Simulation summary

| compound | functional | remark | d_min(adatom–Ru) at the lowest-energy adsorption site [angstrom] | zad − z_top(clean) at the lowest-energy site [angstrom] | Bader charge at the lowest-energy site [e] | adatom local spin magnetic moment, magnitude, by Hirshfeld analysis at the energetically most favourable site [μB] |
|---|---|---|---|---|---|---|
| single Ru adatom on Ru(0001) with 25% of the surface-layer atoms replaced by In | PBEsol | the added element's arrangement is assumed | 2.35 | 0.97 | -0.15 | 0.00 |